DFT results

c-In2O3, (Ga_{In}–C_{O}) defect complex, charge +3, spin 1/2, on the In site with 6 O at a mean 2.19 Å, about C1 symmetry, nucleus: In with 5 O at 2.06 to 2.17 Å, 3.53 Å from the atom with the most spin by HSE06 (remark: probably depends on the cell's size) -> quadrupolar coupling constant CQ of ¹¹⁵In 66.3 MHz, EFG asymmetry parameter η 0.38, ∫(ρ↑ − ρ↓) dV over the atom's Voronoi cell 0.057 electrons, integrated s spin density inside the atomic PAW sphere 0.021 electrons, p-projected spin magnetization within the atom's PAW sphere 0.005 electrons, d-orbital spin population in the atom's PAW sphere 0.001 electrons